DFT results

diffusion of the N self-interstitial along the Σ9 (221)[1-10] symmetric tilt grain boundary in rock-salt TiN
functional: r²SCAN
remark: not checked against measurements
migration barrier (along [1-10]): 2.88 eV
migration barrier (along [11-4]): 3.28 eV
migration barrier in the easiest direction minus the bulk's: 2.24 eV
migration barrier in the easiest direction minus the bulk's, plus the segregation energy: -3.14 eV

amorphous GaZnO_x (Ga/Zn = 1/5), Zn atom (bonded to 4 O; 3.35 Å from the defect) at interstitial H (charge -1; as H on metal; nearest metals Zn at 1.6 Å, Ga at 1.7 Å, Ga at 3.1 Å, Zn at 3.2 Å and Zn at 3.4 Å)
functional: r²SCAN
remark: not checked against measurements; a learned potential made the glass; usually not the lowest form at this charge; without the cell's charged background, about 0.2 eV higher per unit of positive charge; with the core hole its sign may differ
initial-state Zn 1s binding-energy shift (relative to its element's mean in the defect-free film): 0.09 eV
initial-state Zn 1s binding-energy shift (relative to the same atom without the defect): -0.15 eV

amorphous In2O3, O atom (bonded to 3 In at 2.14 to 2.15 Å), defect-free, quenched sample 7
functional: HSE06 on r2SCAN geometries
remark: such values missed their lab check; a learned potential made the glass; the sign means little, as η is near 1
quadrupole coupling C_Q of ¹⁷O: 3.73 MHz

unmodified AlN (10-10) surface, ordered monolayer of the phosphonic acid C6H2F5O3P (R-PO(OH)2 → RPO3H* + H*, R = pentafluorophenyl, H* on a surface anion), 3.24 molecules per nm², 2 per cell
functional: rev-vdW-DF2
remark: this kind of calculation missed its lab check; protons moved, so the layer isn't quite the equation's product
monolayer thickness (from the uncoated surface's top atom to the molecules', not counting H): 7.7 Å

Si/C co-substituted wurtzite AlN (8.33% of cation sites Si, 8.33% of anion sites C), stress-free, one quasi-random Al44Si4C4N44 cell, uniform polarization reversal through the layered hexagonal structure
functional: HSE06 on r2SCAN+rVV10 geometries
computed band gap (at the transition state): 4.39 eV

cubic boron arsenide (F-43m), defect pair of an As antisite on the B site and C substituting for As, charge -1, atom: As with 1 C at 2.16 Å and 3 As at 2.45 to 2.47 Å, part of the defect
functional: PBEsol ΔSCF on r2SCAN geometries
remark: such values missed their lab check; one k-point can split like atoms by about 0.3 eV; less sure, as charge may have moved towards the hole
core-level As 3d binding-energy shift (relative to the perfect crystal): -0.67 eV

scandium trialuminide (Pm-3m), fluorine atoms inserted at random interstitial positions, 12.0 per 100 lattice sites
functional: PBEsol
remark: the interstitials may not be on their most stable site; not fully relaxed
typical distance from F to the nearest F: 2.42 Å
typical distance from F to the nearest Sc: 2.25 Å
typical distance from F to the nearest Al: 1.89 Å
typical distance from Sc to the nearest Sc: 4.05 Å
typical distance from Sc to the nearest Al: 2.80 Å
typical distance from Al to the nearest Al: 2.76 Å

rutile tin dioxide (P4_2/mnm), Zn substituting for Sn, charge -1, spin 1/2, about Cs symmetry, nucleus: Zn with 6 O at 2.01 to 2.28 Å, part of the defect, 2.28 Å from the atom with the most spin
functional: DD-PBE0 on HSE06 geometries
remark: the isotropic part lacks core polarization
isotropic ⁶⁷Zn hyperfine coupling a: -4.53 MHz
axial ⁶⁷Zn hyperfine coupling b (A∥ = a + 2b): -0.20 MHz

interface-adjacent H interstitial in the HfO2/GaAs(110) heterostructure, 0.0 Å into the GaAs from interface 2, the lower (110) face of GaAs against HfO2, bonded to 1 H at charge +1, bonded to 1 Hf at charge -1
functional: HISS
remark: one site in one model; a metastable level in HSE06; the defect moves or rebonds away from this site; the same calculation in HSE06 missed its lab check
transition level above valence band of GaAs (+1/0): 1.50 eV
transition level above valence band of GaAs (0/-1): 0.60 eV

Co(CH2CHCH2)(CO)3* dissociation into Co(CH2CHCH2)(CO)2* and CO* on Co(0001)
functional: rev-vdW-DF2
remark: this method puts whole depositions too far uphill; a ligand is bound by another atom than usual
reaction energy (each species adsorbed separately): -0.52 eV

Ag at the Σ5 (001) twist grain boundary in fcc Rh, substituting for Rh 1.1 Å from the boundary plane, one solute atom per 0.72 nm²
functional: r²SCAN
remark: this method missed its lab check
segregation energy from a substitutional site in bulk Rh (negative if bound): -0.33 eV

clean hexagonal La2O3(0001), O atom (bonded to H and C, and to La of the surface; donating an H bond to O) of intact adsorbed hexafluoroacetylacetone (enol), coverage 0.83 per nm²
functional: HSE06 ΔSCF on r2SCAN+rVV10 geometries
remark: not checked against measurements; a little less sure, as it converged slowly
core-level O 1s binding-energy shift (relative to O bonded to H and C in gaseous Hhfac): -3.03 eV

unmodified platinum (111), ordered monolayer of the phosphonic acid C7H9O3P (R-PO(OH)2 → RPO3H* + ½ H2, R = benzyl), 3.75 molecules per nm², 1 per cell
functional: rev-vdW-DF2
remark: includes a rearrangement of the surface
mean number of bonds to the surface: 2 per molecule
mean bond length from the molecule's O to the surface's Pt: 2.23 Å

monoclinic HfO2 (P21/c), Sn on Hf's site next to W on Hf's site, in its lowest form at each charge
functional: DD-r2SCAN
remark: not checked against measurements
lowest principal value of the elastic dipole (positive if it expands the crystal) (charge +2, Fermi level at the valence band top): -13.6 eV
middle principal value of the elastic dipole (positive if it expands the crystal) (charge +2, Fermi level at the valence band top): -6.9 eV
highest principal value of the elastic dipole (positive if it expands the crystal) (charge +2, Fermi level at the valence band top): 1.5 eV

bare (10-10) surface of GaN, band of the Ga-N stretch of N bonded to three Ga and Hf (one mode per cell) at the reacting site after the step Hf(NMe2)4 → Hf(NMe2)3* + NMe2*, 1.0 nm² cell
functional: r2SCAN+rVV10
remark: the product may have lower forms
harmonic wavenumber: 538 cm-1
harmonic wavenumber with D in place of H: 533 cm-1

MoO2I2* on CO-precovered Mo(321), 7.2 CO nm⁻², 1.11 nm² cell
functional: r2SCAN+rVV10//rev-vdW-DF2
remark: the same calculation in rev-vdW-DF2 missed its lab check on clean surfaces; the layer rearranges into a higher form than its reference, and a lower one may exist; it may split as it lands
adsorption energy (negative if bound): -5.04 eV
change in adsorption energy from the clean surface (positive if weaker): 2.77 eV

added chlorine atom in amorphous TiSi, in one cell, at the most stable site, with nearby atoms Ti 2.46, Ti 2.47, Ti 2.51, Ti 2.55, Ti 2.70, Ti 2.83 Å away, without zero-point energy
functional: r²SCAN
remark: not checked against measurements; a site's energy may be too low, if the glass itself settled; a most stable site has a host atom moved to another place, and a lower one may have been missed; a learned potential made the glass
solution energy at the most stable site (per atom, from Cl2 gas): -0.64 eV

otherwise Cl-covered Si(001)-2×1, reaction F* + H* → HF(g) (recombinative desorption) at the two atoms of one dimer (Si-F and Si-H), 2.36 nm² cell
functional: transition-state theory on HSE06-D3(BJ)//r2SCAN+rVV10 with a ωB97M-V cluster correction
remark: r2SCAN+rVV10 missed its lab check on barriers; the products lie above the transition state; the saddle may be that of another motion
log10 of the rate constant of crossing the barrier in s⁻¹ (400 °C): -7.1
log10 of the rate constant of crossing the barrier in s⁻¹ (600 °C): -2.2
log10 of the rate constant of crossing the barrier in s⁻¹ (800 °C): 0.9
log10 of the rate constant of crossing the barrier in s⁻¹ (1000 °C): 3.1

reaction Ni(dmap)* → Ni* + dmap* on Al-terminated NiAl(100), dmap: 1-dimethylamino-2-propoxide
functional: rev-vdW-DF2
remark: this method missed its lab check
activation barrier from the adsorbed reactant: 0.67 eV

rhombohedral barium titanate, Sn substituting for Ba
functional: r2SCAN with HSE06 band edges
remark: the host's gap is unsure
transition level above valence band (+2/0): 1.73 eV
transition level below conduction band (+2/0): 2.23 eV

C-type yttrium oxide, defect pair of Al substituting for Y and an O monovacancy, charge -1, spin 1/2, on the Y site with 6 O at a mean 2.28 Å, about C1 symmetry, nucleus: Y with 5 O at 2.15 to 2.37 Å, 3.62 Å from the atom with the most spin
functional: DD-PBE0 on HSE06 geometries
net spin on the atom (in its Voronoi cell): 0.089 electrons

clean anatase TiO2(101), Si atom (bonded to H and 3 N) of intact adsorbed SiH(NMe2)3, coverage 0.86 per nm²
functional: PBEsol ΔSCF on r2SCAN+rVV10 geometries
remark: its lab check passed, but had no case like this; at best metastable, as a reacted form is lower
core-level Si 2p3/2 binding energy (from the vacuum level of the adsorbate-free surface, calibrated to one measured line): 107.11 eV

La–Gd co-doped polar o-phase Hf0.5Zr0.5O2 (Pca2_1) with La on 3.12% and Gd on 3.12% of cation sites, compensated by vacancies on 1.56% of O sites, stress-free, one quasi-random Hf15Zr15LaGdO63 cell, uniform polarization reversal with oxygen crossing the cation planes, through Pbcm
functional: PBEsol
remark: the same calculation in r2SCAN+rVV10 missed its lab check; real films switch at far lower fields
intrinsic coercive field from the path's steepest slope (forward): 16.6 MV/cm
intrinsic coercive field from the path's steepest slope (backward): 16.9 MV/cm

reaction Si3H8* → SiH3SiH2* + SiH3* on Si-terminated PtSi(011) (axes b < a < c) precovered with 5.1 F per nm², 1.58 nm² cell
functional: optB88-vdW//rev-vdW-DF2
remark: not checked against measurements; it may split as it lands
reaction energy (each species adsorbed separately): -0.30 eV